Simulation summary

Calculations on a Zn atom (bonded to 3 O; to 4 O without the defect; 3.97 Å from the defect) at interstitial H (charge -1; as a hydroxyl; nearest metals Ga at 2.3 Å, In at 2.4 Å, Ga at 2.4 Å, Ga at 2.6 Å and In at 3.0 Å) in a-InGaZnO4 with LAK on r2SCAN geometries (remark: such values missed their lab check; a learned potential made the glass; metals trap two of the electrons, and in HSE06 such forms are almost never as stable as charge +1; includes a lasting rearrangement of the glass) yield a ⁶⁷Zn quadrupolar coupling constant C_Q of -45.9 MHz.